We ran optPBE-vdW on Mg3RhCd2 (P4/mmm) and found that its enthalpy of formation is -0.29 eV per atom. When Cs2HgGeSe4 (I-42m) (-2.4% uniaxial strain along [110]) is calculated with r²SCAN (remark: without LO-TO splitting), the highest-frequency Γ mode without LO–TO splitting is 266 cm-1.